Computed values

According to DFT (r2SCAN), a Zn dopant on an Au site (Zn_Au) (next to 9 Au and 3 Cu) in CuAu5 [P-62m] (1 in 30) has a lattice constant a of 4.953 Å, a lattice constant c of 4.693 Å, a mean distance from the doped site to its 12 nearest neighbours of 2.824 Å and a change in volume per atom of -0.663 %.

At the DFT (r2SCAN) level, ScCsS2 [R3m] shows a lattice constant a of 3.870 Å and a lattice constant c of 24.05 Å.

At the DFT (r2SCAN) level, Y4Ge7 [P21] shows a lattice constant a of 5.864 Å, a lattice constant b of 11.77 Å and a lattice constant c of 7.406 Å.

At the DFT (r2SCAN) level, a Sr dopant on a Rb site (Sr_Rb) in OsAcRb2O6 [Fm-3m] (1 in 8) shows a lattice constant a of 8.686 Å, a mean distance from the doped site to its 12 nearest neighbours of 2.959 Å and a change in volume per atom of -0.738 %.

According to DFT (PBEsol), Pd2F5 [P-1] has a lattice constant a of 5.028 Å, a lattice constant b of 5.928 Å and a lattice constant c of 6.923 Å.

At the DFT (PBEsol) level, Cu3TeS3F [R3m] shows a lattice constant a of 7.130 Å and a lattice constant c of 9.824 Å.

At the DFT (PBEsol) level, a film with its surfaces parallel to the (010) planes of VTiO4 (about 8 Å thick ({100} on the underlying tetragonal axes)) shows a lattice constant a of 3.727 Å, a lattice constant b of 9.370 Å, a mean distance to the nearest neighbour of 1.816 Å and a height between the outermost atoms of 6.155 Å.

At the DFT (r2SCAN) level, a Zn dopant on a Mg site (Zn_Mg) in Pd9Mg2Ca [P4/mmm] (1 in 4) shows a lattice constant a of 3.999 Å, a lattice constant c of 11.83 Å, a mean distance from the doped site to its 12 nearest neighbours of 2.757 Å and a change in volume per atom of -0.656 %.

At the DFT (r2SCAN) level, an Al dopant on a Fe site (Al_Fe) in oP10-iron tetraboride (1 in 8) shows a lattice constant a of 4.579 Å, a lattice constant b of 5.269 Å, a lattice constant c of 2.989 Å, a mean distance from the doped site to its 12 nearest neighbours of 2.162 Å and a change in volume per atom of 1.518 %.

According to DFT (r2SCAN), Bi substituting for As (site 6 of 7) in Ga5Al3PAs7 [P1] (1 in 14) has a lattice constant a of 4.024 Å, a lattice constant b of 8.979 Å, a lattice constant c of 10.64 Å, a mean distance from the doped site to its 4 nearest neighbours of 2.644 Å and a change in volume per atom of 2.201 %.

At the DFT (r2SCAN) level, MgSc5Pt4 [P4/mmm] shows a lattice constant a of 3.337 Å, a lattice constant c of 16.83 Å, a density of 9.124 g/cm³, a mean distance to the nearest neighbour of 2.854 Å and a shortest distance between two atoms of 2.795 Å.

At the DFT (r2SCAN) level, an O dopant on a C site (O_C) (next to 6 Hf) in Zr3Hf4C2N5 [I4mm] (25% O) shows a lattice constant a of 3.234 Å, a lattice constant c of 32.11 Å, a mean distance from the doped site to its 6 nearest neighbours of 2.320 Å and a change in volume per atom of -0.443 %.